Simulation summary

Q: What does rev-vdW-DF2 give for the band of the symmetric Al-C stretch of CH3 bonded to Al (one mode per cell) at the reacting site after the step O-SiMe3* + AlMe3 → O-AlMe2* + SiMe4 (earlier: SiMe3(NMe2) binds at O-H and loses NMe2 as HNMe2) on hydroxylated α-cristobalite SiO2(101) (single silanols, 4.9 OH/nm²) (simulation cell of 1.6 nm²) (remark: the product may have lower forms)?
A: The mean bond length ⟨r⟩ of the stretching bonds is 1.972 Å.